Calculated properties

Task: estimate the r2SCAN+rVV10 result for an I atom (in H2ISi; bonded to Si; accepting an H bond from O) of the adsorbed product of the step O-H* + SiH2I2 → O-SiH2I* + HI on hydroxylated α-Al2O3(0001), with 15.3 bridging OH per nm² (coverage 0.73 per nm²) (remark: the product may have lower forms).
Answer: I–Si bond length 2.55 Å, d(H···A) of the H-bond accepted from O 2.62 Å and Δz above the uppermost heavy atom of the adsorbate-free surface 3.1 Å

Task: estimate the r2SCAN+rVV10 result for an I atom (bonded to Si; accepting an H bond from N) of intact adsorbed SiH2I2 on β-Si3N4(0001) termination carrying 6.0 NH2 + 6.0 NH per nm² (coverage 0.67 × 10¹⁴ cm⁻²).
Answer: I–Si bond length 2.70 Å, d(H···A) of the H-bond accepted from N 2.88 Å and Δz above the uppermost heavy atom of the adsorbate-free surface 3.3 Å

Task: estimate the r2SCAN+rVV10 result for an I atom (bonded to Si of the surface) of reacted SiH2I2 (split into H2ISi (on Ge and Si) and I (on Si)) on bare Si0.5Ge0.5(100), with buckled dimers (p(2×2)) (coverage 0.82 per nm²) (remark: one random arrangement of the alloy; other products may be lower).
Answer: adsorbate–substrate bond distance d(I–Si) 2.49 Å and Δz above the uppermost heavy atom of the adsorbate-free surface 1.8 Å